Simulation summary

Q: What does PET-OMat-S (machine-learned potential) give for YSc3InN5 (I4mm)?
A: The volume is 12.5 Å3/atom.

Q: What does DFT-PBEsol give for trigonal Y$_{3}$Sc$_{2}$GaN$_{6}$ (P3m1, No. 156) ((11-20) in-plane biaxial strain of -1.6%)?
A: The volume is 12.2 Å3/atom.